Calculated properties

Task: estimate the DFT-r2SCAN result for an O atom (bonded to 1 In, 1 Ga and 1 Zn; 3.40 Å from the defect) at interstitial H (charge -1; as a hydroxyl; nearest metals Ga at 2.6 Å, In at 2.7 Å, In at 2.8 Å, In at 2.9 Å and Zn at 2.9 Å) in a-In–Ga–Zn–O with cation ratio In:Ga:Zn = 1:4:1 (remark: not checked against measurements; a learned potential made the glass; metals trap two of the electrons, and in HSE06 such forms are almost never as stable as charge +1; includes a lasting rearrangement of the glass; without the cell's charged background, about 0.2 eV higher per unit of positive charge; with the core hole its sign may differ).
Answer: ΔEB(O 1s, initial state) with respect to the pristine-film O average -0.48 eV and defect-induced initial-state shift in the O 1s binding energy of the same atom -0.20 eV